With DFT (r2SCAN), we obtain for Cs₂Se [Fm3̄m] a V/N of 50.3 Å^3/atom.
With MACE-MPA-0 (machine-learned potential), we obtain for CdNiO₂ [P3m1] a V/N of 14.5 Å^3/atom.
Calculations on Cd₃SSeTe [Cm] with PET-OMat-S (machine-learned potential) yield a V/N of 30.6 Å^3/atom.
Calculations on Zn₄Se₂TeS [Pm] (m/n superlattice, m = 2, n = 2) with SevenNet-l3i5 (machine-learned potential) yield a V/N of 24.3 Å^3/atom.